Simulation summary

quartz (SiO2) (space group P3_221), hydrogen interstitial paired with an oxygen vacancy, net spin 1 μB at charge 0 and 0 μB at charge -1, in a metastable form at charge 0 by DD-r²SCAN (remark: one charge is never the lowest (negative U); one vibration describes it poorly; such values missed their lab check) -> HR factor, q = 0, starting at the q = -1 geometry 79, effective phonon energy at charge 0, 0/-1 configuration coordinate 28 meV, HR factor, q = -1, starting at the q = 0 geometry 69, effective phonon energy at charge -1, 0/-1 configuration coordinate 37 meV, emission FWHM at 0 K for hole capture in charge state -1 0.56 eV